Formula; System; Theory; Remark; Result
freestanding HfO2 membrane with (101) faces and 6 cation layers, derived from the tetragonal P42/nmc polymorph; Miller indices referred to a 3.6 × 3.6 × 5.2 Å cell, clean surface; r2SCAN+rVV10; not checked against measurements; "effective coordination number (ECN) in cation layer 1 from the surface, top and bottom averaged 6.2; effective coordination number (ECN) in cation layer 2 from the surface, top and bottom averaged 7.0; effective coordination number (ECN) in cation layer 3 from the surface, top and bottom averaged 6.9"
free-standing (011) slab of polar orthorhombic (Pca21) ZrO2 with 8 cation layers; polarization along c, HF adsorbed on both sides, 3 per side per 38 Å² surface cell; r2SCAN+rVV10; not checked against measurements; "cation layer 1 effective coordination number (layers numbered from the +P face) 6.2; cation layer 2 effective coordination number (layers numbered from the +P face) 6.8; cation layer 3 effective coordination number (layers numbered from the +P face) 6.5; cation layer 4 effective coordination number (layers numbered from the +P face) 6.5; cation layer 5 effective coordination number (layers numbered from the +P face) 6.4; cation layer 6 effective coordination number (layers numbered from the +P face) 6.5"
free-standing (100) slab of polar orthorhombic (Pca21) Hf0.5Zr0.5O2 with 6 cation layers; bare slab strained biaxially to +3%, with c as the polar axis and Hf planes alternating with Zr planes; r2SCAN+rVV10; "not checked against measurements; it may have no barrier to the lower form; only metastable"; "cation layer 1 effective coordination number (layers numbered from the +P face) 4.9; cation layer 2 effective coordination number (layers numbered from the +P face) 6.8; cation layer 3 effective coordination number (layers numbered from the +P face) 6.7; cation layer 4 effective coordination number (layers numbered from the +P face) 6.5; cation layer 5 effective coordination number (layers numbered from the +P face) 6.0; cation layer 6 effective coordination number (layers numbered from the +P face) 4.8"